Calculated properties

PET-OMAD-S (machine-learned potential) gives the NbRu5Si4(101) surface (space group P4/mmm) (8.6 Å thick film) a surface energy of 2.82 J/m2.
PBEsol+U gives a (001) film of CmAs (thickness ≈ 12 Å, Er substituted for the outermost Cm) a magnetic moment of 2.44 μB/atom.
GGA-PBEsol predicts that the Hf2TiNbN4(100) surface (space group I-4m2) (4.4 Å thick film) has a surface energy of 1.54 J/m2.
r2SCAN+rVV10 predicts that a neutral vacancy on the Zr sublattice (VZr) (site 1 of 2) in Hf2Zr2NbS10 (space group P3m1) (45 atoms per supercell) (remark: doubtful: the cells may differ in a second way, such as a distortion that only some of them made, so their differences needn't come from the stated change) has a density of states within about 0.4 eV of the Fermi level of 0.112 states/eV per atom.
HISS predicts that ZrTa2Pt2Se10 (space group P3m1) has a density of states within about 0.4 eV of the Fermi level of 0.225 states/eV per atom.
r²SCAN predicts that Ce4CuPt3In2 (space group Amm2) has a density of 10.50 g/cm³, a mean distance to the nearest neighbour of 2.864 Å, a lattice constant a of 3.759 Å, a lattice constant b of 11.03 Å, a lattice constant c of 10.98 Å and a mean distance from Pt to its 9 nearest neighbours of 2.981 Å.
GGA-PBEsol gives LiScIrSb (space group F-43m) a bulk modulus of 132 GPa.
HSE predicts that Zn substituting for Nb in A15 Nb3Al (space group Pm-3n) (1 in 24) has a substitution energy of -0.32 eV.
r²SCAN gives a neutral Ag-on-Au antisite defect (AgAu) (next to 4 Ag and 8 Au) in Au4Ag (space group I4/mmm) (25 atoms per supercell) a density of states within about 0.4 eV of the Fermi level of 0.247 states/eV per atom.
optPBE-vdW predicts that the Sr2MgBi2(110) surface (space group Cmc2_1) (18.8 Å thick film) has an ionization potential of 3.27 eV.
r²SCAN predicts that a sheet of TaSn3SSe7 (space group Pm) (2 ML) has a density of states within about 0.2 eV of the Fermi level of 0.147 states/eV per atom.
HSE gives the beta-RbCO2(010) surface (5.6 Å thick film) a calculated band gap of 0.00 eV.
MACE-MPA-0+D3(BJ) (machine-learned potential) gives Ga3BN4 (space group P-43m) an energy of mixing from GaN and BN in the F-43m structure of 175.2 meV/atom.
r²SCAN gives Bi2SSe2 (space group Pnma) a volume of 28.1 Å³/atom.
r2SCAN+rVV10 predicts that a neutral Ru-on-Ga antisite defect (RuGa) in Sc3RuCo2Ga3 (space group P31m) (pure-element reservoirs, 27-atom supercell) (remark: doubtful: it includes the strain energy of another functional's geometry) has a formation energy of 1.42 eV.
r²SCAN predicts that a neutral vacancy on the Pt sublattice (VPt) (10-fold site) in Pt5InBi (space group P4/mmm) (28 atoms per supercell) has a density of states within about 0.4 eV of the Fermi level of 0.371 states/eV per atom.